Task: estimate the r2SCAN result for Mg2SiGeP4 [I-4].
Answer: transverse speed of sound in a polycrystal 3.723 km/s and elastic Debye temperature 445.7 K

Q: What does MACE-MPA-0 (machine-learned potential) give for ZrW3GeSi4 [Cm]?
A: The transverse speed of sound in a polycrystal is 2.919 km/s and the elastic Debye temperature is 393.7 K.

Task: estimate the PET-OMAD-S (machine-learned potential) result for Sr4Hf4Pb4BiAs [P1].
Answer: transverse speed of sound in a polycrystal 1.542 km/s and elastic Debye temperature 168.6 K

Task: estimate the MACE-MPA-0 (machine-learned potential) result for W3Fe [Fm-3m].
Answer: transverse speed of sound in a polycrystal 2.431 km/s and elastic Debye temperature 329.4 K